DFT results

trigonal HfSiC2 (space group P3m1, #156); MACE-MPA-0 (machine-learned potential) (remark: doubtful: it relaxed to a cell whose proportions differ from the given one's by over 8%); shear modulus (Hill average): 51.37 GPa; Young's modulus (Hill average): 139.3 GPa; elastic constant C11: 260.9 GPa; elastic constant C12: 154.6 GPa; elastic constant C13: 118.8 GPa; elastic constant C33: 186.6 GPa
tetragonal InAl2PAs2 (space group I-4m2, #119); r²SCAN (remark: doubtful); mean electron effective mass: 0.16 electron masses
cubic Sr4TeSe3 (space group Pm-3m, #221); GGA-PBEsol; birefringence (extraordinary less ordinary index): 0.000
L12 ZrIr3 (space group Pm-3m, #221), ε_biax = +3% in the (001) plane; revPBE; density of states within about 0.2 eV of the Fermi level: 0.746 states/eV per atom; mean Fermi velocity: 4.900 10⁵ m/s; energy relative to the unstrained cell: 33.11 meV/atom; mean in-plane stress, positive in tension: 10.67 GPa
tetragonal intermetallic WCo2Ag (space group P4/mmm, #123); GGA-PBEsol; elastic constant C13: 244.4 GPa; elastic constant C33: 283.6 GPa; elastic constant C44: 103.8 GPa; Poisson's ratio (Hill average): 0.387; longitudinal speed of sound in a polycrystal: 5.012 km/s; transverse speed of sound in a polycrystal: 2.152 km/s
rock-salt TiC; GGA-PBEsol; bulk modulus: 269 GPa [expt.: bulk modulus 254 GPa]
beta-cristobalite SiO2 (space group I-42d, #122), +2% uniaxial strain parallel to [001]; WC; hole mass (harmonic mean over directions): 3.202 m_e
cubic BaF2, under uniaxial strain of +3% in the [110] direction, other dimensions fixed; DFT-LDA; energy relative to the unstrained cell: 4.721 meV/atom; uniaxial stress, positive in tension: 3.090 GPa
tetragonal cadmium zinc sulfide (CdZnS2) (space group P-4m2, #115), ε_biax = +1.2% in the (001) plane; RPBE; volume: 24 Å³ per atom
zinc-blende ZnS, under 4.5 GPa pressure; PW91; computed band gap: 2.4 eV [expt.: ZnS (β, F-43m) at ambient pressure: band gap 3.6 eV (0 K)]
trigonal intermetallic Pt2Al3 (space group P-3m1, #164), under uniaxial strain of +1% in the [0001] direction, other dimensions fixed; GGA-PBEsol; density of states within about 0.2 eV of the Fermi level: 0.172 states/eV per atom; Drude plasma energy (mean over directions): 5.392 eV; Drude plasma energy (in the basal plane): 5.862 eV; Drude plasma energy (along c): 4.301 eV; resistivity times mean free path, ρλ (mean over directions): 17.38 10⁻¹⁶ Ω m²; resistivity times mean free path, ρλ (in the basal plane): 14.68 10⁻¹⁶ Ω m²
B2 RuSi, +0.75% uniaxial strain parallel to [110]; GGA-PBE; energy relative to the unstrained cell: 0.403 meV/atom; uniaxial stress, positive in tension: 1.520 GPa